When a Zn atom (bonded to 4 O; to 5 O without the defect; 2.86 Å from the defect) at interstitial H (charge -1; as H on metal; nearest metals Ga at 1.6 Å, In at 2.1 Å, Zn at 2.9 Å, Zn at 3.4 Å and Zn at 3.4 Å) in In-Ga-Zn oxide (amorphous, 1:2:1 metal atomic ratio) is calculated with LAK on r²SCAN geometries (remark: such values missed their lab check; a learned potential made the glass; usually not the lowest form at this charge; includes a lasting rearrangement of the glass), the ⁶⁷Zn quadrupole coupling constant (C_Q) is -14.4 MHz.
When an O atom (bonded to 3 Ga; 3.08 Å from the defect) at interstitial H (charge -1; as a hydroxyl; nearest metals Ga at 2.2 Å, Ga at 2.3 Å, Ga at 2.3 Å, Ga at 2.6 Å and Ga at 2.7 Å) in amorphous indium gallium oxide with an atomic In:Ga ratio of 1:5 is calculated with HSE06 on r²SCAN geometries (remark: such values missed their lab check; a learned potential made the glass; metals trap two of the electrons, and in HSE06 such forms are almost never as stable as charge +1; includes a lasting rearrangement of the glass), the ¹⁷O quadrupole coupling C_Q (eQV_zz/h) is 4.31 MHz.
We ran RPBE on r²SCAN+rVV10 geometries on a shorted MIM capacitor with a wurtzite AlN(0001) dielectric and Pt(111) electrodes (8 cation planes thick, fcc Pt strained to fit the film, abrupt single-domain model, with 1/3 N added for each outermost cation at its top interface, at the bottom electrode) (remark: the same calculation in r2SCAN+rVV10 missed its lab check; an electrode reconstructed; includes any change in the interface's bonding) and found that its ferroelectric modulation of the electron barrier height (polarisation away from minus towards the electrode) is -0.03 eV.
We ran PBEsol on zinc oxide (ZnO) [P6₃mc] (wurtzite structure, under a constant hydrostatic tension of 2 GPa, in tension along [0001], other stresses relaxed, stress and strain counted from the hydrostatic state) and found that its true tensile stress σ at ε = 1% is 1.53 GPa, its true tensile stress σ at ε = 2.5% is 3.93 GPa, its true tensile stress σ at ε = 5% is 8.21 GPa, its true tensile stress σ at ε = 7.5% is 12.8 GPa, its true tensile stress σ at ε = 10% is 17.3 GPa and its true tensile stress σ at ε = 12.5% is 21.5 GPa.